{"formula": "tetragonal Mg₂TiAu₃", "sg": "P4/mmm, tetragonal", "case": "(110) facet, 8.9 Å slab", "xc": "DFT (PBEsol)", "net spin moment [μB per atom]": 0.13}
{"formula": "cubic RhNi₃", "sg": "Pm3̄m, cubic", "case": "(111) facet, 6.2 Å slab", "xc": "DFT (PBEsol)", "remark": "doubtful", "net spin moment [μB per atom]": 0.77}
{"formula": "tetragonal Mn₂FeAl₃", "sg": "P4/mmm, tetragonal", "case": "(110) facet, 8.0 Å slab", "xc": "DFT (PBEsol)", "net spin moment [μB per atom]": 0.99}
{"formula": "Heusler NbCo2Al", "sg": "Fm-3m", "case": "(110) surface, 8.3 Å film", "xc": "DFT-LDA", "net spin moment [μB per atom]": 0.00}
{"formula": "orthorhombic BaSr₂FeO₅", "sg": "Immm, orthorhombic", "case": "(010) facet, 8.8 Å slab", "xc": "HSE06 hybrid DFT", "net spin moment [μB per atom]": 0.44}
{"formula": "monoclinic Hf₂V₂C₃", "sg": "C2/m, monoclinic", "case": "(001) facet, 14.9 Å slab", "xc": "HSE06 hybrid DFT", "net spin moment [μB per atom]": 0.16}
{"formula": "tetragonal IrNi₆Ag", "sg": "P4/mmm, tetragonal", "xc": "DFT (PBEsol)", "remark": "doubtful", "net spin moment [μB per atom]": 0.39}
{"formula": "tetragonal Mg₄CuO₅", "sg": "I4/mmm, tetragonal", "case": "(110) facet, 4.2 Å slab", "xc": "DFT (PBEsol)", "net spin moment [μB per atom]": 0.02}
{"formula": "orthorhombic Ir₃Co", "sg": "Imm2, orthorhombic", "case": "(100) facet, 6.7 Å slab", "xc": "vdW-DF-C09", "net spin moment [μB per atom]": 0.50}
{"formula": "tetragonal VAu₃", "sg": "P4/nmm, tetragonal", "case": "(110) facet, 8.8 Å slab", "xc": "DFT (PBEsol)", "net spin moment [μB per atom]": 0.21}
{"formula": "monoclinic Ru₃Co₂Ni₂", "sg": "Cm, monoclinic", "case": "(010) facet, 5.1 Å slab", "xc": "HSE06 hybrid DFT", "remark": "doubtful: the run may have ended in a false, metastable or unconverged electronic or spin state", "net spin moment [μB per atom]": 1.37}
{"formula": "Ta2TiO6", "sg": "P42/mnm", "case": "(001) surface, 17.8 Å film", "xc": "r2SCAN meta-GGA", "net spin moment [μB per atom]": 0.11}
{"formula": "cubic Mo₄CoGaSe₈", "sg": "F4̄3m, cubic", "xc": "HSE06 hybrid DFT", "net spin moment [μB per atom]": 0.14}
{"formula": "orthorhombic GdSeO₃Cl", "sg": "Pnma, orthorhombic", "xc": "HISS", "net spin moment [μB per atom]": 1.17}
{"formula": "MnCu3Al6", "sg": "P3m1", "case": "(11-20) surface, 4.1 Å film", "xc": "r2SCAN meta-GGA", "net spin moment [μB per atom]": 0.41}
{"formula": "tetragonal ErPdAsP", "sg": "P4/nmm, tetragonal", "xc": "PBEsol+SOC", "net spin moment [μB per atom]": 0.57}